{"compound": "chalcopyrite AgAlTe₂", "system": "under biaxial strain of -0.8% in the (001) plane", "expt.": "unstrained AgAlTe2 (I-42d): band gap 2.27 eV", "method": "HSE06@PBE", "calculated smallest direct gap [eV]": 1.888}
{"compound": "TaSe₂", "system": "atomically thin sheet", "method": "PET-OMAD-S (machine-learned potential)", "mean in-plane Young's modulus of the sheet [N/m]": 70.23}